Simulation summary

ScAgTiS4 in Imma; r2SCAN (remark: without LO-TO splitting); maximum zone-center phonon frequency (no LO-TO splitting): 381 cm⁻¹
In4P3Sb in P3m1; r2SCAN; volume: 28.0 Å³ per atom
BaIr₂Sb₂ in I4/mmm; rVV10; volume: 25.9 Å³ per atom
NaRbTe in F-43m; WC; lowest ω_opt(Γ) (< 0 if imaginary): 98.79 cm⁻¹